Calculated properties

The metal atom (of those within 4 Å) whose 1s level changes most at interstitial H (charge +1) in amorphous In-Ga-Zn-O (In:Ga:Zn = 1:3:2) was studied in LAK on r2SCAN geometries (remark: such values missed their lab check; a learned potential made the glass; some sites include a lasting rearrangement of the glass), where its largest magnitude of the ⁷¹Ga quadrupole coupling constant C_Q over 15 sites where the metal is Ga equals 35.7 MHz and its standard deviation (1σ) of the magnitude of the ⁷¹Ga quadrupolar coupling constant C_Q over 15 sites where that atom is Ga equals 7.9 MHz.

Within r2SCAN meta-GGA, the nearest metal to an H on metal at an O vacancy holding one H (charge -1; with two electrons trapped on metals) in amorphous InGaZnO4 of low density (5.24 g/cm³) (remark: such values missed their lab check; a learned potential made the glass; some sites may ionize in a larger cell; some sites include a lasting rearrangement of the glass; most sites are probably less stable than at charge +1) is found to have a magnitude of the ⁷¹Ga quadrupole coupling constant C_Q, averaged over 16 sites where the metal is Ga of 16.9 MHz, a smallest absolute ⁷¹Ga NQCC (C_Q) across 16 sites where that atom is Ga of 5.0 MHz, a largest magnitude of the ⁷¹Ga quadrupole coupling constant C_Q over 16 sites where the metal is Ga of 31.0 MHz, a standard deviation (1σ) of the magnitude of the ⁷¹Ga quadrupolar coupling constant C_Q over 16 sites where that atom is Ga of 7.3 MHz and a mean magnitude of the ⁷¹Ga quadrupole coupling constant C_Q over the 13 sites bonded to 3 O and 1 H of 17.6 MHz.